Computed values

hydroxylated monoclinic HfO2(-111), with 2.3 terminal OH and 2.3 bridging OH per nm², band of the bend of OH bonded to two Hf (the 3rd highest in wavenumber of 4 such; one mode per cell) at the reacting site after the step O-H* + Si(nPr)Cl3 → O-Si(nPr)Cl2* + HCl, 1.3 nm² cell by DFT-PBEsol (remark: not checked against measurements; the product may have lower forms) => per-cell infrared absorption intensity for light polarized normal to the surface 17 km/mol
cubic vanadium (V) (Im-3m), under [111] uniaxial tensile stress by DFT-r2SCAN => transverse strain ε_[1-10] under an applied tensile strain of 22.5% -6.9 %, transverse strain ε_[1-10] under an applied tensile strain of 25% -7.3 %